Computed values

WC predicts that neutral antisite Zn on the Hg sublattice (Zn_Hg) in ordered Hg₀.₄Zn₀.₆Se in Cm (30-atom cell) has a computed gap between filled and empty levels of 0.156 eV.